At the ωB97X-D3(BJ) level, the transition state of the gas-phase protolysis TaH2(NH2)Cp2 + NH3 → TaH(NH2)2Cp2 + H2 (singlet path) shows a H–H distance of the bond being formed of 0.91 Å and a Mayer bond index of the incipient H–H bond of 0.51.